{"formula": "amorphous In-Ga-Zn oxide (In:Ga:Zn = 3:1:2)", "case": "In atom (neighbours O at 2.13, 2.18, 2.19 and 2.41 Å; H at 1.77 Å; nearest metal Zn at 3.23 Å; 1.77 Å from the defect) at an O vacancy holding one H (charge -1; as H on metal; the missing O was bonded to 2 In and 1 Ga; nearest metals In at 2.0 Å, In at 2.3 Å, Ga at 2.4 Å, Ga at 3.0 Å and Zn at 3.5 Å)", "xc": "r2SCAN ΔSCF", "remark": "not checked against measurements; a learned potential made the glass; metals trap two of the electrons, and in HSE06 such forms are almost never as stable as charge +1; without the cell's charged background, about 0.2 eV higher per unit of positive charge", "core-electron binding energy shift ΔCEBE of In 3d from the In mean in the defect-free film [eV]": 0.19}
{"formula": "amorphous In-Ga oxide (In:Ga = 3:1)", "case": "In atom (neighbours O at 2.03, 2.11, 2.15 and 2.27 Å; H at 1.83 Å; nearest metal Ga at 3.04 Å; 1.83 Å from the defect) at interstitial H (charge -1; as H on metal; nearest metals In at 1.8 Å, In at 2.0 Å, Ga at 2.4 Å, In at 2.9 Å and In at 3.5 Å)", "xc": "r2SCAN ΔSCF", "remark": "not checked against measurements; a learned potential made the glass; usually not the lowest form at this charge; includes a lasting rearrangement of the glass; without the cell's charged background, about 0.2 eV higher per unit of positive charge", "core-electron binding energy shift ΔCEBE of In 3d from the In mean in the defect-free film [eV]": 0.12}
{"formula": "In-Ga-Zn oxide (amorphous, 5:1:6 metal atomic ratio)", "case": "In atom (with a share of the trapped electrons; neighbours O at 2.08, 2.12 and 2.17 Å; nearest metal Zn at 2.58 Å; 1.5 Å from the defect) at an O vacancy (charge 0; the missing O was bonded to 1 In and 3 Zn; nearest metals In at 1.5 Å, Zn at 1.8 Å, Zn at 1.9 Å, Zn at 2.6 Å and Zn at 3.0 Å)", "xc": "r2SCAN ΔSCF", "remark": "not checked against measurements; a learned potential made the glass", "core-electron binding energy shift ΔCEBE of In 3d from the In mean in the defect-free film [eV]": -0.26}
{"formula": "In-Ga-Zn oxide (amorphous, 4:1:1 metal atomic ratio)", "case": "In atom (neighbours O at 2.08, 2.13, 2.19 and 2.22 Å; H at 1.80 Å; nearest metal Zn at 3.04 Å; 1.8 Å from the defect) at an O vacancy holding one H (charge +1; as H on metal; the missing O was bonded to 2 In, 1 Ga and 1 Zn; nearest metals In at 2.1 Å, Ga at 2.1 Å, In at 2.2 Å, Zn at 2.4 Å and Zn at 3.4 Å)", "xc": "HSE06 ΔSCF on r2SCAN geometries", "remark": "not checked against measurements; a learned potential made the glass; without the cell's charged background, about 0.2 eV higher per unit of positive charge", "core-electron binding energy shift ΔCEBE of In 3d from the In mean in the defect-free film [eV]": 0.27}
{"formula": "amorphous InGaZnO4", "case": "In atom (neighbours O at 2.08, 2.09, 2.13, 2.20 and 2.27 Å; nearest metal Zn at 3.11 Å; 2.35 Å from the defect) at an O vacancy (charge +2; the missing O was bonded to 3 In and 1 Zn; nearest metals In at 2.2 Å, In at 2.4 Å, Zn at 2.5 Å, In at 2.5 Å and Zn at 3.1 Å)", "xc": "HSE06 ΔSCF on r2SCAN geometries", "remark": "not checked against measurements; a learned potential made the glass; without the cell's charged background, about 0.2 eV higher per unit of positive charge", "core-electron binding energy shift ΔCEBE of In 3d from the In mean in the defect-free film [eV]": 0.68}
{"formula": "amorphous In-Zn-O with In:Zn = 1:3", "case": "In atom (with a share of the trapped electrons; neighbours O at 2.17, 2.22, 2.26 and 2.49 Å; nearest metal Zn at 3.07 Å; 3.99 Å from the defect) at interstitial H (charge -1; as a hydroxyl; nearest metals Zn at 2.2 Å, In at 2.4 Å, Zn at 2.5 Å, In at 2.6 Å and Zn at 2.6 Å)", "xc": "r2SCAN ΔSCF", "remark": "not checked against measurements; a learned potential made the glass; it may ionize in a larger cell; metals trap two of the electrons, and in HSE06 such forms are almost never as stable as charge +1; includes a lasting rearrangement of the glass; without the cell's charged background, about 0.2 eV higher per unit of positive charge", "core-electron binding energy shift ΔCEBE of In 3d from the In mean in the defect-free film [eV]": -0.66}
{"formula": "amorphous In-Zn-O with In:Zn = 2:1", "case": "In atom (with a share of the trapped electrons; neighbours O at 2.05, 2.18, 2.19 and 2.30 Å; nearest metal In at 2.83 Å; 2.03 Å from the defect) at an O vacancy (charge 0; the missing O was bonded to 3 In; nearest metals In at 1.6 Å, In at 2.0 Å, In at 2.3 Å, In at 3.6 Å and In at 3.6 Å)", "xc": "r2SCAN ΔSCF", "remark": "not checked against measurements; a learned potential made the glass; it may ionize in a larger cell", "core-electron binding energy shift ΔCEBE of In 3d from the In mean in the defect-free film [eV]": -0.34}
{"formula": "In-Ga-Zn oxide (amorphous, 2:1:2 metal atomic ratio)", "case": "In atom (neighbours O at 2.09, 2.11, 2.12, 2.19 and 2.24 Å; nearest metal Ga at 3.25 Å; 2.36 Å from the defect) at an O vacancy (charge +2; the missing O was bonded to 2 In, 1 Ga and 1 Zn; nearest metals Zn at 2.0 Å, Ga at 2.4 Å, In at 2.4 Å, In at 2.4 Å and Zn at 3.2 Å)", "xc": "HSE06 ΔSCF on r2SCAN geometries", "remark": "not checked against measurements; a learned potential made the glass; includes a lasting rearrangement of the glass; without the cell's charged background, about 0.2 eV higher per unit of positive charge", "core-electron binding energy shift ΔCEBE of In 3d from the In mean in the defect-free film [eV]": 0.71}
{"formula": "In-Ga-Zn oxide (amorphous, 3:2:1 metal atomic ratio)", "case": "In atom (neighbours O at 2.01, 2.14, 2.20 and 2.22 Å; H at 1.85 Å; nearest metal Ga at 2.86 Å; 1.85 Å from the defect) at an O vacancy holding one H (charge +1; as H on metal; the missing O was bonded to 3 In and 1 Ga; nearest metals In at 1.9 Å, In at 2.2 Å, In at 2.6 Å, Ga at 2.7 Å and In at 3.8 Å)", "xc": "r2SCAN ΔSCF", "remark": "not checked against measurements; a learned potential made the glass; without the cell's charged background, about 0.2 eV higher per unit of positive charge", "core-electron binding energy shift ΔCEBE of In 3d from the In mean in the defect-free film [eV]": 0.15}
{"formula": "InP (indium(III) phosphide)", "case": "(O_P + H_i) complex, charge +2, atom: In with 1 O at 2.29 Å and 3 P at 2.53 to 2.56 Å, 2.3 Å from the defect", "xc": "r2SCAN ΔSCF", "remark": "such values missed their lab check, which had only other elements; one k-point can split like atoms by about 0.3 eV", "In 3d core-level binding energy shift from the defect-free crystal [eV]": 0.84, "initial-state term of ΔEB(In 3d) (defective minus perfect crystal) [eV]": 0.70, "core-hole screening component of the indium 3d XPS chemical shift vs. the defect-free crystal [eV]": 0.14}
{"formula": "In-Ga-Zn oxide (amorphous, 2:1:1 metal atomic ratio)", "case": "In atom (with a share of the trapped electrons; neighbours O at 2.04, 2.08, 2.20 and 2.22 Å; nearest metal Zn at 2.64 Å; 2.11 Å from the defect) at an O vacancy (charge 0; the missing O was bonded to 3 In and 1 Zn; nearest metals Zn at 1.7 Å, In at 2.1 Å, In at 2.1 Å, In at 2.6 Å and In at 3.5 Å)", "xc": "LAK ΔSCF on r2SCAN geometries", "remark": "not checked against measurements; a learned potential made the glass", "core-electron binding energy shift ΔCEBE of In 3d from the In mean in the defect-free film [eV]": -0.28}
{"formula": "In-Ga-Zn oxide (amorphous, 5:1:3 metal atomic ratio)", "case": "In atom (neighbours O at 2.04, 2.07, 2.11, 2.17 and 2.56 Å; nearest metal Ga at 3.22 Å; 2.47 Å from the defect) at an O vacancy (charge +2; the missing O was bonded to 3 In; nearest metals In at 2.1 Å, In at 2.4 Å, In at 2.5 Å, Ga at 3.1 Å and Zn at 3.5 Å)", "xc": "LAK ΔSCF on r2SCAN geometries", "remark": "not checked against measurements; a learned potential made the glass; without the cell's charged background, about 0.2 eV higher per unit of positive charge", "core-electron binding energy shift ΔCEBE of In 3d from the In mean in the defect-free film [eV]": 0.32}